Calculated properties

freestanding (001)-oriented antipolar Pbca Hf0.5Zr0.5O2 thin film with a thickness of 6 cation layers, alternating Hf/Zr planes, NH replacing O at a coverage of 2 per 53 Å² per side, indexed to a 10.0 × 5.2 × 5.1 Å cell | r²SCAN+rVV10 (remark: not checked against measurements) | mean N–cation distance for 4-fold cation-coordinated N inside the film: 2.10 angstrom | average Bader charge of N coordinated by 4 cations in the film interior: -1.61 e